DFT results

tetragonal Mn₂IrS₄ in P4₁22 was studied in r²SCAN, where its d_NN(Ir–S) equals 2.37 Å and its d_NN(Mn–S) equals 2.38 Å.
Within r²SCAN, hexagonal HfCrC in P6̄2m is found to have a Fermi-level DOS projected onto Hf 5d orbitals (per eV per Hf atom) of 0.22, a Fermi-level DOS projected onto Cr 3d orbitals (per eV per Cr atom) of 0.51 and a Fermi-level DOS projected onto C 2p orbitals (per eV per C atom) of 0.051.